First-principles data

Cs₃Rh₂Br₉ in #194 by r2SCAN+rVV10 => nearest neighbours (Rh–Br) 2.46 Å, nearest neighbours (Cs–Br) 3.69 Å
LaYSe₃ in #62 by r2SCAN+rVV10 => electron mass (along b) 0.40 m_e, electron mass (along c) 0.44 m_e, electron mass (along a) 0.48 m_e
RbLuCdSe₃ in #63 by r2SCAN+rVV10 shifted to the HSE06 gap => refractive index at 589 nm (along a) 2.51, refractive index at 589 nm (along b) 2.37, refractive index at 589 nm (along c) 2.55
Na₂CuSi₄O₁₀ in #2 by DFT-r2SCAN => nearest neighbours (Si–O) 1.58 Å, nearest neighbours (Cu–O) 1.93 Å, nearest neighbours (Na–O) 2.33 Å
Rb₂KCd₂Cl₇ in #139 by r2SCAN+rVV10 => quadrupole coupling size (K) 0.359 MHz, highest NQR line (K) 0.180 MHz, field gradient Vzz (Cd) -2.52 ×10²¹ V/m², field gradient's asymmetry (Cd) 0.00
La2CuBi4 in P-4m2 by r2SCAN+rVV10 => states at the Fermi level per eV per atom of its element (La 5d) 0.31, states at the Fermi level per eV per atom of its element (La 4f) 0.10, states at the Fermi level per eV per atom of its element (Cu 3d) 0.13, states at the Fermi level per eV per atom of its element (Bi 6s) 0.022, states at the Fermi level per eV per atom of its element (Bi 6p) 0.46
LaPdAgSi₂ in #119 by DFT-r2SCAN => field gradient Vzz (La) 2.35 ×10²¹ V/m², field gradient's asymmetry (La) 0.00, quadrupole coupling size (La) 11.7 MHz, highest NQR line (La) 2.51 MHz, field gradient Vzz (Pd) -0.62 ×10²¹ V/m², field gradient's asymmetry (Pd) 0.00
RbKHfS₃ in #15 by r2SCAN+rVV10 => mean Bader basin volume (Rb) 31.0 Å³, mean Bader basin volume (K) 21.4 Å³, mean Bader basin volume (Hf) 13.8 Å³, mean Bader basin volume (S) 37.0 Å³
Np₂AmO₆ in #164 by r2SCAN+U => sizes of spin moments (with spin-orbit coupling, Np) 2.46 μB, sizes of spin moments (with spin-orbit coupling, Am) 4.76 μB, net spin moment (with spin-orbit coupling) 10.56 μB per formula unit
CaWON2 in P1 by DFT-r2SCAN => mean electron mass 0.73 electron masses
Ca₈PdN₄ in #216 by DFT-r2SCAN => mean Bader basin volume (Ca) 16.0 Å³, mean Bader basin volume (Pd) 50.1 Å³, mean Bader basin volume (N) 23.6 Å³
Zr₂TiZnC in #123 by DFT-r2SCAN => electrons per atom (filled shells, C 2p) 3.4, band centre from the Fermi level (filled shells, C 2p) -3.49 eV
BaPtZn₂Sn in #107 by DFT-r2SCAN (remark: metallic, and in good metals electrons carry most of the heat) => bulk over shear modulus 2.96, longitudinal sound speed 3.45 km/s, transverse sound speed 1.66 km/s, mean sound speed 1.87 km/s, Debye temperature 195 K, minimum lattice thermal conductivity 0.46 W/(m K)
B2 TiBe by DFT-r2SCAN => absorption of a small sphere in water (400 to 700 nm) 11 μm²/μm³, absorption of a small sphere in water (700 to 1350 nm) 4.2 μm²/μm³
NdZnTl in #194 by DFT-r2SCAN => interband ε2 (0.5 eV) 88, interband ε2 (0.75 eV) 34, interband ε2 (1 eV) 23, interband ε2 (1.25 eV) 27, interband ε2 (1.5 eV) 25, interband ε2 (2 eV) 16
CsSrMnBr₅ in #15 by r2SCAN+U+rVV10 => net moment 0.62 μB per atom
Au2ZnAl in Cm by DFT-r2SCAN => states at the Fermi level per eV per atom of its element (Au 5d) 0.059, states at the Fermi level per eV per atom of its element (Zn 3d) 0.006, states at the Fermi level per eV per atom of its element (Al 3p) 0.22
Ag₃OsCl₈ in #21, 189Os nuclear gamma resonance (NGR) spectrum by r2SCAN+rVV10 => isomer shift against a source of ¹⁸⁹Ir (Os) 0.73 mm/s
Y₂TiIr₄Ga₃ in #115 by DFT-r2SCAN => states at the Fermi level per eV per atom of its element (Y 4d) 0.54, states at the Fermi level per eV per atom of its element (Ti 3d) 0.81, states at the Fermi level per eV per atom of its element (Ir 5d) 0.34, states at the Fermi level per eV per atom of its element (Ga 4s) 0.052, states at the Fermi level per eV per atom of its element (Ga 4p) 0.36
CoIr₃ in #139 by DFT-r2SCAN => mean interband ε2 from 800 to 2500 nm 64
CsCoIO₆ in #149 by DFT-r2SCAN => field gradient Vzz (Cs) -17.4 ×10²¹ V/m², field gradient's asymmetry (Cs) 0.04, quadrupole coupling size (Cs) 1.45 MHz, highest NQR line (Cs) 0.310 MHz, field gradient Vzz (Co) -13.7 ×10²¹ V/m², field gradient's asymmetry (Co) 0.25
Cd₃BeS₄ in #121 by DFT-HSE06 => computed band gap 2.70 eV
Nb2CuZn in P4/mmm by DFT-r2SCAN => mean Bader charge (Nb) 0.65 e, mean Bader charge (Cu) -0.73 e, mean Bader charge (Zn) -0.56 e
(NH₄)₃P₃O₆N₃H₃·H₂O in #4 by r2SCAN+rVV10 => mean Bader basin volume (P) 3.2 Å³, mean Bader basin volume (O) 18.0 Å³, mean Bader basin volume (N) 16.6 Å³, mean Bader basin volume (H) 2.4 Å³
Nb₈Pd in #69 by DFT-r2SCAN => bulk modulus 183 GPa
Fr₂Na₃H₅ in #12 by DFT-HSE06 => computed least direct gap 4.01 eV, computed band gap with spin-orbit coupling 4.00 eV, computed least direct gap with spin-orbit coupling 4.00 eV
Zr2IrPt3Si4 in P-4m2 by DFT-r2SCAN => shear modulus 95.3 GPa, Young's modulus 248 GPa, Poisson ratio 0.30, density 11.2 g/cm³, hydrostatic bulk modulus 205 GPa, universal anisotropy index 0.24
Mn3FeCl8 in C2/m by r2SCAN+U+rVV10 => energy of formation -1.53 eV per atom
SnAs₂Te₄ in #166 by r2SCAN+rVV10 => electrons per atom (filled shells, Sn 5s) 1.8, band centre from the valence band top (filled shells, Sn 5s) -6.40 eV, electrons per atom (filled shells, Sn 5p) 2.0, band centre from the valence band top (filled shells, Sn 5p) -4.19 eV, electrons per atom (filled shells, As 4s) 1.9, band centre from the valence band top (filled shells, As 4s) -11.02 eV
Mn₅GeSi₂ in #38 by DFT-r2SCAN => log moment slope with log volume 0.75, hydrostatic bulk modulus 138 GPa
CuRh₂F₁₁ in #45 by r2SCAN+rVV10 => energy of formation -1.62 eV per atom
Ca₂Pt₄ZnSn₃ in #115 by DFT-r2SCAN => electrons per atom (filled shells, Pt 5d) 9.2, band centre from the Fermi level (filled shells, Pt 5d) -3.49 eV, electrons per atom (filled shells, Zn 3d) 10, band centre from the Fermi level (filled shells, Zn 3d) -7.32 eV, electrons per atom (filled shells, Sn 5s) 1.5, band centre from the Fermi level (filled shells, Sn 5s) -8.02 eV